Simulation summary

r2SCAN on HSE06 geometries run on InGaZnO4 (space group #10), oxygen interstitial, Ga and Zn ordered in rows, charge +1, spin 1/2, about Cs symmetry, nucleus: O with 1 O at 1.31 Å, 1 Ga at 2.04 Å and 1 In at 2.31 Å, part of the defect and with the most spin (remark: the state is in doubt; in a test radical the isotropic part was over 25% off the all-electron value) finished: Fermi contact hyperfine coupling a_iso of ¹⁷O = -58.4 MHz, axial component of the ¹⁷O hyperfine tensor, (A∥ − A_iso)/2 = -77.4 MHz